First-principles data

HSE06 band edges on the r2SCAN+rVV10 line-up run on a shorted capacitor of polar (Pca21) Hf0.5Zr0.5O2 (111) between Ru(0001) electrodes, 6 cation planes thick, ordered alloy, hcp Ru strained to fit the film, abrupt single-domain model, polarization counted from cubic fluorite, with 1/4 O removed for each outermost cation at its top interface, polarized away from the top interface (remark: this method missed its lab check) finished: n-type SBH (polarization away from the interface) = 2.10 eV, electron barrier Φe at the interface with positive bound polarization charge = 2.46 eV, depth of the valence-band maximum below the electrode Fermi level (P away from the interface) = 3.64 eV, hole barrier height for polarization directed toward the interface = 3.28 eV
LDA on r2SCAN+rVV10 geometries run on a shorted capacitor of tetragonal (P4mm) PbTiO3 (001) between Pt(001) electrodes, 17 cation planes thick, ending in TiO2, fcc Pt strained to fit the film, abrupt single-domain model, with Nb in place of all the outermost cations at its top interface, polarized toward the top interface (remark: the same calculation in HSE06 missed its lab check) finished: n-type SBH (polarization away from the interface) = 0.67 eV, electron barrier Φe at the interface with positive bound polarization charge = 0.48 eV, depth of the valence-band maximum below the electrode Fermi level (P away from the interface) = 0.97 eV, hole barrier height for polarization directed toward the interface = 1.15 eV
PBEsol with a finer k-mesh on r2SCAN+rVV10 geometries run on Rh(110)/wz-Al₀.₆₇Sc₀.₃₃N(0001)/Rh(110) heterostructure under short-circuit conditions, single-domain ordered-alloy slab with 8 cation planes, minority cations forming zigzag chains, fcc rhodium strained to fit the slab, atomically abrupt interfaces (remark: the same calculation in HSE06 missed its lab check; the electrode is strained by up to 5.0%) finished: n-type SBH (polarization away from the interface) = 1.60 eV, electron barrier Φe at the interface with positive bound polarization charge = 0.77 eV, depth of the valence-band maximum below the electrode Fermi level (P away from the interface) = 0.96 eV, hole barrier height for polarization directed toward the interface = 1.79 eV
LDA on r2SCAN+rVV10 geometries run on a shorted capacitor of wurtzite ZnO (0001) between Al(111) electrodes, 8 cation planes thick, fcc Al strained to fit the film, single domain (remark: the same calculation in HSE06 missed its lab check; an electrode reconstructed; an interface reacted; sensitive to the k-mesh; carriers spilled into the film in r2SCAN+rVV10, so barriers and fields reflect a pinned band edge, not the interface) finished: n-type SBH (polarization away from the interface) = -0.72 eV, electron barrier Φe at the interface with positive bound polarization charge = -0.70 eV, depth of the valence-band maximum below the electrode Fermi level (P away from the interface) = 1.47 eV, hole barrier height for polarization directed toward the interface = 1.45 eV
TASK on r2SCAN+rVV10 geometries run on short-circuited capacitor of tetragonal P42/nmc Hf₀.₅Zr₀.₅O₂(100) with Ti-terminated TiN(111) electrodes, 8 cation planes thick, ordered alloy, clamped to the polar phase's lattice, pseudocubic indices, fourfold axis in the plane along the polar phase's long axis, rock-salt TiN strained to fit the film, abrupt single-domain model (remark: the same calculation in HSE06 missed its lab check) finished: ΦBn averaged over both interfaces = 0.75 eV, p-type SBH (average of both contacts) = 4.82 eV
LDA on r2SCAN+rVV10 geometries run on short-circuited metal-ferroelectric-metal capacitor of P4mm PbTiO₃(001) with SrO-terminated SrVO₃(001) as the metal, 17 cation layers, TiO₂-terminated, cubic perovskite SrVO₃ strained to match the film, abrupt interfaces, single domain (remark: the same calculation in HSE06 missed its lab check; sensitive to spin; carriers spilled into the film in r2SCAN+rVV10, so barriers and fields reflect a pinned band edge, not the interface) finished: n-type SBH (polarization away from the interface) = 0.66 eV, electron barrier Φe at the interface with positive bound polarization charge = -0.49 eV, depth of the valence-band maximum below the electrode Fermi level (P away from the interface) = 0.91 eV, hole barrier height for polarization directed toward the interface = 2.05 eV
TASK on r2SCAN+rVV10 geometries run on hexagonal wurtzite Al₀.₆₇Sc₀.₃₃N(0001) slab between the Al-terminated (001) surfaces of two IrAl electrodes shorted together, single-domain ordered alloy film of 8 cation planes, less abundant cation in zigzag chains, atomically sharp contacts to CsCl-type IrAl strained to the film (remark: the same calculation in HSE06 missed its lab check; the electrode is strained by up to 5.7%) finished: n-type SBH (polarization away from the interface) = 0.62 eV, electron barrier Φe at the interface with positive bound polarization charge = 2.00 eV, depth of the valence-band maximum below the electrode Fermi level (P away from the interface) = 3.46 eV, hole barrier height for polarization directed toward the interface = 2.08 eV
RPBE on r2SCAN+rVV10 geometries run on Nb(110)/wz-AlN(0001)/Nb(110) heterostructure under short-circuit conditions, MFM stack with abrupt interfaces, single-domain FE of 8 cation layers, BCC niobium strained to the FE lattice (remark: the same calculation in HSE06 missed its lab check) finished: n-type SBH (polarization away from the interface) = 1.87 eV, electron barrier Φe at the interface with positive bound polarization charge = 2.35 eV, depth of the valence-band maximum below the electrode Fermi level (P away from the interface) = 2.49 eV, hole barrier height for polarization directed toward the interface = 2.00 eV
HSE06 band edges on the r2SCAN+rVV10 line-up run on a shorted capacitor of wurtzite Al0.86Sc0.14N (0001) between Mo(111) electrodes, 8 cation planes thick, ordered alloy with zigzag chains of the rarer cation, bcc Mo strained to fit the film, abrupt single-domain model (remark: this method missed its lab check; the electrode is strained by up to 5.8%) finished: n-type SBH (polarization away from the interface) = 2.03 eV, electron barrier Φe at the interface with positive bound polarization charge = 1.79 eV, depth of the valence-band maximum below the electrode Fermi level (P away from the interface) = 2.79 eV, hole barrier height for polarization directed toward the interface = 3.04 eV
PBEsol in Quantum ESPRESSO on r2SCAN+rVV10 geometries run on MFM capacitor at 0 V (ferroelectric: Pca21 ZrO₂ (001), both electrodes: Si-terminated CoSi₂ (001)), idealized single-domain stack with sharp interfaces, film of 8 cation planes, its in-plane lattice imposed on CoSi₂ (CaF2 prototype), polarization taken as the change from cubic fluorite (remark: the same calculation in HSE06 missed its lab check) finished: n-type SBH (polarization away from the interface) = 1.15 eV, electron barrier Φe at the interface with positive bound polarization charge = 1.15 eV, depth of the valence-band maximum below the electrode Fermi level (P away from the interface) = 2.67 eV, hole barrier height for polarization directed toward the interface = 2.67 eV
RPBE on r2SCAN+rVV10 geometries run on shorted FeCAP made of (001)-oriented Pca21 Hf₀.₅Zr₀.₅O₂ and Mo(110) electrodes, 8 cation planes thick, ordered alloy, bcc Mo strained to fit the film, abrupt single-domain model, polarization counted from cubic fluorite, with Ta in place of all the outermost cations and 1/2 O added for each outermost cation at its top interface, polarized away from the top interface (remark: the same calculation in HSE06 missed its lab check) finished: n-type SBH (polarization away from the interface) = 1.80 eV, electron barrier Φe at the interface with positive bound polarization charge = 1.30 eV, depth of the valence-band maximum below the electrode Fermi level (P away from the interface) = 2.37 eV, hole barrier height for polarization directed toward the interface = 2.87 eV
r2SCAN+rVV10 run on hexagonal wurtzite GaN(0001) slab between the N-terminated (111) surfaces of two NbN electrodes shorted together, MFM stack with abrupt interfaces, single-domain FE of 8 cation layers, rock-salt-phase NbN strained to the FE lattice (remark: the same calculation in HSE06 missed its lab check; in GaN, electron barriers came out too high and hole barriers too low) finished: n-type SBH (polarization away from the interface) = 1.52 eV, electron barrier Φe at the interface with positive bound polarization charge = 1.09 eV, depth of the valence-band maximum below the electrode Fermi level (P away from the interface) = 0.81 eV, hole barrier height for polarization directed toward the interface = 1.24 eV